Relaxed structures from a DFT study of As substituting for Si at the coincidence interface of tetragonal MoSi2(110) with O-terminated α-quartz SiO2(0001)

They can include metastable forms and reference structures, such as a clean host or a free molecule. Learned potentials proposed many of the starting structures, and made any amorphous part.

A periodic cell (AsMo47O84Si128), relaxed in r2SCAN with the first 48 atoms held:
260
Lattice="13.5521 0 0 6.7438 11.755 0 -0.2335 0.089 22.9267" pbc="T T T"
Si 16.516 5.208 0.252
Si 14.206 8.975 0.281
Si 16.353 10.419 0.336
Si 7.395 2.476 0.444
Si 11.933 5.32 0.374
Si 7.378 5.059 0.493
Si 9.69 6.48 0.521
Si 7.354 10.395 0.459
Si 11.919 10.469 0.474
Mo 9.691 11.632 0.635
Si 2.939 2.711 0.666
Mo 9.672 3.852 0.741
Mo 14.16 3.919 0.703
Mo 7.372 7.801 0.739
Mo 16.52 7.82 0.676
Mo 18.681 11.581 0.721
Si 5.207 1.284 0.845
Mo 5.17 3.839 0.82
Si 14.221 6.475 0.783
Mo 11.906 7.844 0.814
Mo 14.148 11.671 0.774
Si 9.551 1.259 0.918
Si 5.196 6.381 0.853
Si 9.777 9.135 0.862
Si 18.684 9.075 0.961
Si 13.561 1.619 1.105
Si 11.735 5.017 20.385
Si 16.52 6.663 20.63
Si 7.005 3.799 20.745
Si 12.997 10.16 20.708
Si 10.858 0.272 20.845
Si 2.146 1.629 20.866
O 11.549 3.495 20.899
Si 7.978 8.313 20.953
O 2.802 5.294 21.49
O 13.618 8.91 21.526
O 2.365 0.235 21.636
O 16.378 7.924 21.607
O 7.434 2.557 21.688
O 6.739 5.064 21.739
O 11.591 6.006 21.662
O 17.234 10.795 21.851
O 12.468 11.173 21.883
O 11.331 1.356 22
O 8.478 7.139 22.009
O 7.2 9.367 21.969
O 1.94 2.75 22.056
Si 11.523 3.014 22.494
Si 4.033 0.56 2.942
Mo 1.803 1.882 2.884
Si 8.579 3.203 2.91
Si 13.052 3.305 2.928
Si 6.307 4.481 2.927
Si 10.81 4.5 2.856
Si 15.314 4.527 2.898
Mo 8.559 5.826 2.938
Si 10.823 7.129 2.942
Si 15.358 7.146 2.924
Si 8.517 8.409 2.937
Si 13.064 8.452 2.916
Si 8.554 11.034 2.893
Si 13.074 11.018 2.904
Si 17.553 11.031 2.89
Si 8.538 0.549 3.007
Mo 6.293 1.89 3.009
Mo 10.839 1.869 2.985
Si 4.051 3.228 2.965
Mo 4.04 5.829 3.011
Mo 13.077 5.84 2.96
Si 6.314 7.115 2.978
Si 17.54 8.419 3.023
Mo 6.299 9.725 3.016
Mo 10.79 9.743 3.02
Mo 15.33 9.726 3.008
Si 13.076 0.47 3.068
Si 5.193 1.241 5.187
Si 0.675 1.251 5.214
Si 9.723 1.252 5.205
Si 2.9 2.542 5.188
Si 7.443 2.548 5.22
Si 11.948 2.554 5.217
Mo 14.208 3.842 5.192
Mo 5.173 3.856 5.223
Mo 9.699 3.854 5.205
Si 2.904 5.166 5.229
Si 7.448 5.162 5.193
Si 11.948 5.163 5.21
Si 9.669 6.447 5.181
Si 5.153 6.459 5.213
Si 14.185 6.462 5.185
Mo 7.426 7.764 5.237
Mo 11.941 7.763 5.219
Si 5.172 9.08 5.248
Si 9.683 9.078 5.207
Si 14.207 9.088 5.198
Si 11.934 10.377 5.229
Si 16.438 10.371 5.214
Mo 9.653 11.705 5.206
Mo 14.187 11.692 5.232
Mo 18.708 11.685 5.241
Mo 16.455 7.766 5.251
Si 7.414 10.361 5.251
Si 4.042 0.569 7.428
Si 8.579 0.601 7.464
Si 13.066 0.599 7.478
Mo 1.778 1.898 7.45
Mo 6.314 1.891 7.457
Mo 10.821 1.919 7.46
Si 4.059 3.206 7.456
Si 8.587 3.204 7.502
Si 13.071 3.189 7.535
Si 6.3 4.496 7.48
Si 10.822 4.478 7.533
Si 15.327 4.489 7.525
Mo 4.026 5.815 7.473
Mo 8.562 5.785 7.479
Mo 13.085 5.795 7.482
Si 6.296 7.112 7.498
Si 10.815 7.107 7.451
Si 15.331 7.131 7.456
Si 8.557 8.4 7.501
Si 13.064 8.422 7.485
Mo 6.285 9.703 7.503
Mo 10.803 9.715 7.456
Mo 15.32 9.742 7.487
Si 8.529 11.015 7.489
Si 13.059 11.042 7.503
Si 17.59 11.042 7.508
Si 17.617 8.452 7.556
Si 5.133 1.244 9.624
Si 2.933 2.444 9.638
Mo 5.154 3.848 9.613
Mo 9.615 11.657 9.624
Si 0.625 1.217 9.685
Si 9.805 1.272 9.726
Si 7.381 2.556 9.727
Si 7.468 5.094 9.727
Si 9.724 6.44 9.684
Si 5.14 6.455 9.739
Si 14.195 6.451 9.709
Mo 7.448 7.707 9.723
Mo 11.961 7.739 9.669
Mo 16.449 7.83 9.712
Mo 14.138 11.734 9.691
Mo 18.715 11.677 9.654
Mo 9.739 3.846 9.793
Mo 14.308 3.793 9.802
Si 12.051 5.062 9.756
Si 2.965 5.224 9.764
Si 9.728 9.055 9.774
Si 14.196 9.14 9.773
Si 7.403 10.326 9.804
Si 11.854 10.356 9.759
Si 16.42 10.469 9.753
Mo 5.155 9.119 10.196
Mo 11.982 2.477 10.795
Si 6.763 0.543 11.923
O 10.052 3.69 11.929
Si 15.612 3.888 11.901
Si 7.642 6.723 11.921
Si 16.665 8.716 11.942
Si 12.308 7.521 11.998
As 9.24 11.642 12.156
O 3.506 3.174 12.354
O 5.415 1.269 12.53
O 18.261 8.798 12.542
O 12.503 1.938 12.576
O 9.616 9.895 12.564
O 7.433 11.592 12.592
O 8.767 5.874 12.734
O 13.632 6.905 12.721
O 6.347 6.687 12.941
O 15.78 9.642 12.928
O 7.687 0.24 13.224
Si 9.465 4.461 13.218
O 15.326 4.879 13.16
O 11.377 7.991 13.243
Si 4.559 2.401 13.35
Si 13.416 0.924 13.479
Si 5.563 7.916 13.649
Si 14.38 6.009 13.843
Si 10.463 9.235 13.759
O 5.666 3.42 13.94
Si 15.244 10.787 13.943
O 8.314 3.632 14.058
O 10.668 4.854 14.238
O 0.979 1.773 14.339
O 6.69 8.858 14.323
O 11.507 10.3 14.417
O 12.407 0.149 14.495
O 3.696 1.746 14.541
O 13.261 5.291 14.74
O 15.363 6.98 14.685
O 4.47 7.327 14.668
O 16.511 11.43 14.671
O 9.393 8.636 14.802
Si 6.949 3.531 14.941
O 14.173 10.079 14.916
Si 2.273 1.806 15.322
Si 11.783 5.1 15.374
Si 7.898 8.693 15.405
Si 12.684 10.239 15.542
Si 17.879 11.736 15.47
Si 16.713 7.056 15.584
O 6.716 4.86 15.83
O 6.969 2.24 15.934
O 2.236 3.214 16.094
O 7.663 7.302 16.149
O 11.414 6.437 16.213
O 2.274 0.554 16.341
O 10.878 1.345 16.289
O 11.882 3.814 16.344
O 3.361 5.642 16.328
O 12.423 8.925 16.418
O 7.83 9.935 16.41
O 12.627 11.603 16.393
O 18.134 10.481 16.467
O 16.568 8.306 16.6
Si 7.267 5.943 16.89
Si 6.531 1.166 17.072
Si 2.656 4.399 17.097
Si 11.308 2.587 17.218
Si 11.939 7.603 17.201
Si 8.475 11.117 17.285
Si 17.345 9.456 17.449
O 8.616 5.353 17.549
O 14.822 4.919 17.737
O 7.885 0.721 17.866
O 9.995 3.111 18.008
O 6.103 6.308 17.954
O 13.237 7.076 18.002
O 5.39 1.77 18.055
O 12.471 2.069 18.221
O 3.724 3.848 18.171
O 10.708 8.068 18.152
O 9.701 10.547 18.186
O 7.261 11.664 18.182
O 16.234 10.314 18.27
O 4.909 8.718 18.369
Si 9.352 4.449 18.657
Si 14.161 5.985 18.754
Si 15.33 11.488 18.944
Si 4.538 2.752 19.035
Si 5.56 7.384 19.043
Si 13.245 0.947 19.086
Si 10.345 9.35 19.075
O 10.562 5.315 19.305
O 15.37 6.743 19.489
O 8.23 4.055 19.737
O 13.204 5.159 19.749
O 11.718 9.813 19.78
O 14.138 10.839 19.805
O 9.579 0.6 19.914
O 3.44 1.948 19.926
O 4.432 6.659 19.921
O 6.864 7.801 19.919
O 18.903 11.813 19.916
O 0.76 1.689 20.04
O 5.618 3.503 19.971
O 9.245 8.917 20.187

A slab (AsMo47O84Si128, net moment 1.7 μB), relaxed in r2SCAN with the first 48 atoms held:
260
Lattice="13.5521 0 0 6.7438 11.755 0 0 0 35.76" pbc="T T F"
Si 11.735 5.017 15.068
Si 16.52 6.663 15.313
Si 7.005 3.799 15.428
Si 12.997 10.16 15.391
Si 10.858 0.272 15.528
Si 2.146 1.629 15.549
O 11.549 3.495 15.582
Si 7.978 8.313 15.636
O 16.354 5.294 16.173
O 13.618 8.91 16.209
O 2.365 0.235 16.319
O 11.591 6.006 16.345
O 16.378 7.924 16.29
O 7.434 2.557 16.372
O 6.739 5.064 16.422
O 17.234 10.795 16.534
O 12.468 11.173 16.567
O 11.331 1.356 16.683
O 1.94 2.75 16.739
O 8.478 7.139 16.692
O 7.2 9.367 16.652
Si 11.523 3.014 17.177
Si 16.282 5.297 17.862
Si 13.972 9.064 17.891
Si 16.12 10.508 17.946
Si 11.7 5.409 17.984
Si 7.162 2.565 18.054
Si 7.144 5.148 18.103
Si 9.457 6.569 18.131
Si 7.121 10.484 18.069
Si 11.685 10.558 18.084
Mo 9.457 11.721 18.245
Si 2.705 2.8 18.276
Mo 13.926 4.008 18.313
Mo 7.139 7.89 18.349
Mo 16.287 7.909 18.286
Mo 18.447 11.67 18.331
Mo 7.171 0.005 18.384
Mo 4.936 3.928 18.43
Mo 9.439 3.941 18.351
Si 13.987 6.564 18.393
Mo 11.673 7.933 18.424
Si 9.317 1.348 18.528
Si 4.974 1.372 18.454
Si 4.962 6.47 18.463
Si 9.544 9.224 18.472
Si 18.451 9.164 18.571
Si 13.327 1.708 18.715
O 4.018 2.946 6.505
O 4.984 1.689 6.689
O 5.432 7.738 6.85
O 13.781 0.62 6.866
O 8.922 5.313 6.885
O 11.012 8.504 6.968
O 15.118 11.378 7.111
O 15.075 5.349 7.19
O 7.629 11.167 7.717
Si 4.431 2.479 7.997
O 8.366 6.205 8.11
O 17.594 9.544 8.065
O 11.45 7.614 8.239
O 15.632 4.367 8.338
Si 5.093 8.264 8.332
Si 9.085 4.778 8.402
O 16.234 9.176 8.429
Si 13.545 0.545 8.463
Si 10.578 8.975 8.454
Si 15.376 10.636 8.486
Si 14.6 5.572 8.724
O 5.463 3.339 8.876
O 3.413 1.699 8.964
O 8.158 3.587 8.962
O 9.074 8.891 8.96
O 12.118 0.212 9.079
O 10.513 4.704 9.114
O 6.394 8.836 9.109
O 13.12 5.208 9.18
O 11.343 10.196 9.184
O 4.344 7.208 9.311
O 14.04 10.126 9.264
O 14.305 1.577 9.439
O 16.225 11.609 9.485
O 15.195 6.769 9.618
Si 6.766 3.547 9.797
Si 7.781 8.754 9.907
Si 11.768 5.091 10.047
Si 2.238 1.771 10.06
Si 12.687 10.221 10.106
Si 10.923 0.046 10.152
Si 16.657 7.013 10.31
O 6.63 4.959 10.57
O 7.83 7.362 10.732
O 6.853 2.327 10.848
O 2.299 3.209 10.777
O 11.477 6.482 10.827
O 7.868 9.999 10.948
O 10.854 1.417 11.001
O 12.667 11.582 10.987
O 2.452 0.577 11.14
O 11.971 3.877 11.105
O 3.409 5.646 11.136
O 12.58 8.937 11.087
O 17.999 10.537 11.128
O 16.55 8.272 11.333
Si 7.287 6.074 11.529
Si 6.499 1.089 11.808
Si 2.72 4.362 11.815
Si 12.04 7.62 11.831
Si 11.323 2.638 11.919
Si 8.499 11.106 11.93
Si 17.297 9.47 12.123
O 8.595 5.431 12.246
O 14.879 4.823 12.5
O 7.882 0.681 12.562
O 6.132 6.499 12.576
O 13.292 7.012 12.643
O 10.001 3.186 12.687
O 3.798 3.754 12.844
O 10.804 8.071 12.796
O 7.25 11.662 12.802
O 5.362 1.56 12.873
O 12.451 2.076 12.944
O 9.648 10.47 12.884
O 16.197 10.279 13.005
O 18.444 8.818 13.08
Si 9.336 4.508 13.334
Si 14.186 5.937 13.437
Si 15.329 11.479 13.646
Si 13.248 0.926 13.744
Si 4.568 2.669 13.742
Si 5.538 7.472 13.715
Si 10.365 9.306 13.743
O 10.549 5.351 14.017
O 15.357 6.734 14.196
O 8.23 4.089 14.431
O 13.206 5.15 14.447
O 11.713 9.812 14.478
O 14.146 10.862 14.54
O 12.171 0.049 14.615
O 9.581 0.607 14.608
O 4.425 6.691 14.582
O 6.829 7.838 14.638
O 14.325 1.654 14.709
O 3.458 1.942 14.671
O 5.636 3.469 14.653
O 9.279 8.839 14.869
Mo 1.567 1.971 20.508
Si 8.337 3.291 20.51
Si 12.815 3.396 20.532
Si 6.065 4.568 20.544
Si 10.571 4.592 20.456
Si 15.077 4.618 20.504
Si 10.585 7.222 20.544
Si 15.122 7.237 20.524
Si 8.28 8.501 20.545
Si 12.827 8.548 20.521
Si 8.319 11.128 20.501
Si 12.835 11.111 20.514
Si 17.316 11.127 20.497
Si 8.296 0.642 20.617
Si 3.797 0.654 20.557
Mo 6.053 1.975 20.63
Mo 10.599 1.964 20.602
Si 3.815 3.317 20.575
Mo 3.802 5.921 20.624
Mo 8.319 5.917 20.557
Mo 12.838 5.935 20.571
Si 6.077 7.205 20.585
Si 17.302 8.512 20.625
Mo 6.065 9.819 20.627
Mo 10.553 9.837 20.639
Mo 15.092 9.822 20.625
Si 12.837 0.568 20.679
Mo 2.674 0.045 22.843
Si 4.95 1.336 22.816
Si 9.479 1.341 22.798
Si 13.993 1.354 22.823
Si 2.667 2.642 22.804
Si 7.188 2.632 22.838
Si 11.709 2.643 22.844
Mo 4.932 3.942 22.847
Mo 9.453 3.94 22.814
Mo 13.969 3.941 22.808
Si 7.2 5.254 22.805
Si 11.711 5.263 22.789
Si 16.223 5.255 22.839
Si 4.916 6.546 22.819
Si 9.426 6.547 22.783
Si 13.948 6.564 22.773
Mo 11.698 7.868 22.832
Si 9.442 9.175 22.814
Si 13.965 9.185 22.802
Si 18.488 9.176 22.836
Si 7.179 10.465 22.846
Si 11.699 10.48 22.845
Si 16.201 10.471 22.812
Mo 7.206 0.032 22.87
Mo 11.726 0.028 22.852
Mo 7.179 7.864 22.854
Mo 16.221 7.866 22.856
Si 10.553 4.595 25.035
Si 15.105 7.242 25.039
Si 3.791 0.657 25.08
Si 8.323 0.69 25.133
Si 12.844 0.693 25.092
Mo 1.56 2 25.073
Mo 6.055 1.98 25.12
Mo 10.613 1.994 25.121
Si 3.813 3.296 25.145
Si 8.328 3.294 25.064
Si 6.038 4.571 25.092
Si 15.086 4.605 25.107
Mo 3.789 5.891 25.085
Mo 8.312 5.896 25.079
Mo 12.844 5.916 25.059
Si 6.048 7.198 25.122
Si 10.584 7.224 25.066
Si 8.309 8.492 25.094
Si 12.815 8.524 25.09
Si 17.369 8.527 25.097
Mo 6.029 9.828 25.115
Mo 10.557 9.818 25.081
Mo 15.085 9.839 25.099
Si 8.298 11.123 25.103
Si 17.356 11.136 25.1
Si 12.829 3.312 25.171
Si 12.83 11.143 25.15
Si 13.959 1.539 27.243
Mo 9.485 3.964 27.224
Si 11.633 5.256 27.194
Mo 7.211 0.065 27.341
Mo 11.777 0.075 27.337
Si 7.236 2.677 27.319
Si 7.116 5.198 27.307
Si 9.496 6.586 27.328
Si 13.995 6.673 27.25
Mo 7.15 7.787 27.266
Mo 11.731 7.82 27.277
Mo 16.251 7.978 27.251
Si 16.221 10.659 27.31
Mo 9.332 11.724 27.287
Si 4.883 1.174 27.353
Si 2.693 2.469 27.356
Mo 4.921 3.88 27.377
Mo 13.946 4.074 27.352
Si 16.257 5.463 27.383
Si 4.919 6.532 27.41
Si 9.485 9.121 27.364
Si 13.942 9.255 27.357
Si 7.216 10.239 27.36
Si 11.603 10.405 27.388
Si 9.497 1.403 27.466
Mo 18.439 9.178 27.589
Mo 11.688 2.681 27.665
Si 0.399 0.093 29.069
Si 2.642 3.947 29.102
Si 12.826 5.825 29.145
Si 5.996 2.041 29.195
As 8.322 5.868 29.205
Si 15.533 9.413 29.246

A slab (AsMo47O84Si128, net moment 1.7 μB), relaxed in r2SCAN with the first 48 atoms held:
260
Lattice="13.5521 0 0 6.7438 11.755 0 0 0 35.76" pbc="T T F"
Si 11.735 5.017 15.068
Si 16.52 6.663 15.313
Si 7.005 3.799 15.428
Si 12.997 10.16 15.391
Si 10.858 0.272 15.528
Si 2.146 1.629 15.549
O 11.549 3.495 15.582
Si 7.978 8.313 15.636
O 16.354 5.294 16.173
O 13.618 8.91 16.209
O 2.365 0.235 16.319
O 11.591 6.006 16.345
O 16.378 7.924 16.29
O 7.434 2.557 16.372
O 6.739 5.064 16.422
O 17.234 10.795 16.534
O 12.468 11.173 16.567
O 11.331 1.356 16.683
O 1.94 2.75 16.739
O 8.478 7.139 16.692
O 7.2 9.367 16.652
Si 11.523 3.014 17.177
Si 16.282 5.297 17.862
Si 13.972 9.064 17.891
Si 16.12 10.508 17.946
Si 11.7 5.409 17.984
Si 7.162 2.565 18.054
Si 7.144 5.148 18.103
Si 9.457 6.569 18.131
Si 7.121 10.484 18.069
Si 11.685 10.558 18.084
Mo 9.457 11.721 18.245
Si 2.705 2.8 18.276
Mo 13.926 4.008 18.313
Mo 7.139 7.89 18.349
Mo 16.287 7.909 18.286
Mo 18.447 11.67 18.331
Mo 7.171 0.005 18.384
Mo 4.936 3.928 18.43
Mo 9.439 3.941 18.351
Si 13.987 6.564 18.393
Mo 11.673 7.933 18.424
Si 9.317 1.348 18.528
Si 4.974 1.372 18.454
Si 4.962 6.47 18.463
Si 9.544 9.224 18.472
Si 18.451 9.164 18.571
Si 13.327 1.708 18.715
O 4.013 2.945 6.503
O 4.981 1.691 6.686
O 5.431 7.74 6.85
O 13.776 0.625 6.863
O 8.921 5.311 6.885
O 11.01 8.505 6.967
O 15.116 11.378 7.11
O 15.074 5.349 7.189
O 7.625 11.171 7.711
Si 4.43 2.481 7.995
O 8.367 6.206 8.11
O 17.593 9.545 8.066
O 11.448 7.615 8.239
O 15.632 4.367 8.337
Si 5.092 8.265 8.332
Si 9.085 4.778 8.402
O 16.234 9.177 8.429
Si 13.544 0.548 8.461
Si 10.577 8.977 8.453
Si 15.376 10.637 8.485
Si 14.6 5.572 8.723
O 5.464 3.344 8.869
O 3.415 1.701 8.964
O 8.159 3.587 8.964
O 9.073 8.894 8.96
O 12.118 0.214 9.079
O 10.513 4.703 9.113
O 6.394 8.837 9.109
O 13.12 5.209 9.179
O 11.343 10.197 9.183
O 4.344 7.209 9.31
O 14.04 10.128 9.264
O 14.306 1.579 9.435
O 16.225 11.611 9.483
O 15.195 6.769 9.617
Si 6.765 3.546 9.796
Si 7.781 8.753 9.907
Si 11.768 5.09 10.046
Si 2.239 1.771 10.059
Si 12.686 10.22 10.106
Si 10.923 0.046 10.151
Si 16.656 7.014 10.31
O 6.628 4.956 10.573
O 7.83 7.359 10.728
O 6.848 2.322 10.841
O 2.3 3.207 10.779
O 11.477 6.479 10.829
O 10.851 1.416 11.002
O 7.866 9.995 10.951
O 12.665 11.578 10.992
O 2.45 0.574 11.136
O 11.972 3.875 11.103
O 3.408 5.646 11.135
O 12.58 8.933 11.083
O 17.998 10.537 11.126
O 16.549 8.272 11.333
Si 7.286 6.073 11.529
Si 6.497 1.088 11.807
Si 2.719 4.363 11.816
Si 12.04 7.619 11.83
Si 11.323 2.638 11.919
Si 8.499 11.104 11.93
Si 17.296 9.47 12.122
O 8.594 5.43 12.246
O 14.877 4.824 12.498
O 7.88 0.684 12.564
O 6.132 6.502 12.575
O 13.292 7.013 12.645
O 10.002 3.187 12.688
O 3.797 3.758 12.847
O 10.804 8.071 12.795
O 7.251 11.661 12.804
O 5.36 1.562 12.871
O 12.452 2.075 12.943
O 9.65 10.47 12.883
O 16.196 10.281 13.003
O 18.442 8.819 13.08
Si 9.336 4.508 13.334
Si 14.186 5.938 13.437
Si 15.328 11.48 13.645
Si 13.248 0.925 13.745
Si 4.567 2.67 13.742
Si 5.538 7.473 13.715
Si 10.365 9.305 13.743
O 10.548 5.352 14.018
O 15.358 6.733 14.196
O 8.23 4.088 14.431
O 13.206 5.15 14.447
O 11.713 9.812 14.478
O 14.146 10.862 14.539
O 12.171 0.048 14.614
O 9.581 0.608 14.608
O 4.425 6.691 14.582
O 6.829 7.839 14.638
O 14.324 1.654 14.71
O 3.457 1.942 14.67
O 5.636 3.468 14.654
O 9.279 8.84 14.869
Mo 1.567 1.97 20.507
Si 8.337 3.291 20.512
Si 12.813 3.395 20.533
Si 6.067 4.568 20.543
Si 10.57 4.591 20.458
Si 15.076 4.617 20.504
Si 10.583 7.222 20.544
Si 15.121 7.236 20.522
Si 8.28 8.501 20.546
Si 12.826 8.547 20.522
Si 8.318 11.127 20.503
Si 12.835 11.111 20.515
Si 17.316 11.127 20.496
Si 8.297 0.643 20.618
Si 3.797 0.654 20.559
Mo 6.053 1.975 20.632
Mo 10.599 1.963 20.604
Si 3.815 3.316 20.575
Mo 3.803 5.919 20.621
Mo 8.319 5.917 20.556
Mo 12.837 5.933 20.57
Si 6.078 7.205 20.585
Si 17.304 8.512 20.624
Mo 6.065 9.82 20.626
Mo 10.552 9.837 20.639
Mo 15.091 9.823 20.622
Si 12.837 0.568 20.679
Mo 2.673 0.044 22.843
Si 4.95 1.334 22.821
Si 9.478 1.342 22.804
Si 13.993 1.354 22.824
Si 2.666 2.64 22.803
Si 7.188 2.632 22.845
Si 11.707 2.643 22.847
Mo 4.933 3.939 22.846
Mo 9.452 3.937 22.816
Mo 13.968 3.939 22.806
Si 7.2 5.253 22.807
Si 11.71 5.261 22.79
Si 16.22 5.255 22.833
Si 4.917 6.548 22.816
Si 9.425 6.546 22.784
Si 13.947 6.563 22.77
Mo 11.696 7.867 22.831
Mo 16.22 7.866 22.846
Si 9.442 9.174 22.816
Si 13.964 9.183 22.799
Si 18.489 9.175 22.834
Si 11.699 10.479 22.847
Si 16.203 10.469 22.809
Mo 7.205 0.032 22.87
Mo 11.727 0.03 22.855
Mo 7.18 7.865 22.853
Si 7.18 10.463 22.852
Si 10.545 4.596 25.036
Si 15.104 7.241 25.026
Si 3.79 0.655 25.08
Si 8.324 0.683 25.137
Si 12.843 0.693 25.093
Mo 1.558 2 25.075
Mo 6.052 1.975 25.131
Mo 10.607 2.004 25.128
Si 3.809 3.3 25.132
Si 8.32 3.298 25.075
Si 6.033 4.585 25.101
Si 15.085 4.604 25.1
Mo 3.78 5.904 25.064
Mo 8.311 5.896 25.072
Mo 12.845 5.913 25.056
Si 6.051 7.197 25.118
Si 10.582 7.22 25.076
Si 8.313 8.483 25.102
Si 12.818 8.521 25.084
Si 17.379 8.529 25.098
Mo 6.034 9.821 25.118
Mo 10.562 9.817 25.083
Mo 15.093 9.828 25.083
Si 8.301 11.121 25.109
Si 12.835 11.135 25.149
Si 17.358 11.137 25.091
Si 12.821 3.309 25.184
Si 13.957 1.542 27.244
Mo 9.473 3.969 27.247
Si 11.634 5.241 27.177
Si 14.003 6.667 27.246
Mo 16.255 7.979 27.238
Mo 7.223 0.034 27.323
Mo 11.772 0.078 27.32
Si 2.713 2.467 27.344
Si 7.218 2.679 27.348
Mo 4.903 3.906 27.326
Si 7.118 5.182 27.328
Si 9.481 6.588 27.348
Mo 7.156 7.769 27.282
Mo 11.74 7.812 27.275
Si 13.947 9.24 27.345
Si 7.201 10.23 27.347
Si 16.234 10.658 27.283
Mo 9.337 11.718 27.298
Si 4.881 1.177 27.371
Mo 13.954 4.074 27.355
Si 16.264 5.452 27.362
Si 4.916 6.544 27.385
Si 9.504 9.121 27.362
Si 11.627 10.408 27.386
Si 9.498 1.405 27.454
Mo 11.703 2.681 27.736
Mo 18.421 9.176 27.658
Si 0.386 0.083 29.055
Si 2.649 3.942 29.094
Si 12.799 5.825 29.127
As 6.012 1.986 29.245
Si 8.312 5.872 29.209
Si 15.528 9.455 29.227
